Simulation summary

Crystal, Symmetry, Case, Theory, Remark, Calculated band gap Eg [eV]
tetragonal Hf-W-Mn compound Hf4WMn5, "P4/mmm, No. 123", -, DFT (r2SCAN), -, 0.0
ZrSiS4, I41/amd, at 1 GPa, GW (G0W0@PBE), -, 2.6
CuAg6Bi2, P-62m, -, AM05, -, 0.0
monoclinic KBe4As2P, "C2/m, No. 12", -, PBE0, doubtful: the cell may not be fully relaxed, 1.3
monoclinic cesium barium lead telluride Cs2BaPb2Te4, "C2/m, No. 12", -, TPSS, -, 1.0
trigonal vanadium manganese gallium carbide V3MnGa2C2, "P-3m1, No. 164", "P-3m1 configuration, 17% heteroatomic pairs", optPBE-vdW, -, 0.0
La3Cu, Pnma, -0.75% biaxial strain in the (001) plane, DFT (r2SCAN), -, 0.0
TaMoSi3C5, P3m1, -, WC, -, 0.0
trigonal GeGaSbSe, "P3m1, No. 156", -, HSE06+D3(BJ), -, 0.5
orthorhombic C6H13ClN2, "Cmc2_1, No. 36", pressurized to 3 GPa, rVV10, -, 4.6
monoclinic cesium potassium lithium antimonide CsKLiSb, "P2_1/m, No. 11", constrained to the CsRbLiSb lattice, hybrid DFT (HSE06), -, 1.5
TaNb5C3Te6, Cm, -, HSE06+D3(BJ), -, 0.0
monoclinic rubidium lanthanum bismuth sulfide Rb2LaBiS4, "P2/m, No. 10", -, sX-LDA, -, 2.3
hexagonal tin ditelluride (SnTe2), "P6_3mc, No. 186", +1.5% uniaxial strain parallel to [0001], HSE06+D3(BJ), -, 0.0
tetragonal scandium aluminum gallium nitride ScAl2Ga2N5, "I-4m2, No. 119", under biaxial strain of +1% in the (001) plane, mTASK, -, 3.8
trigonal titanium rhenium sulfide TiReS4, "P-3m1, No. 164", pressurized to 4 GPa, DFT (r2SCAN), -, 0.0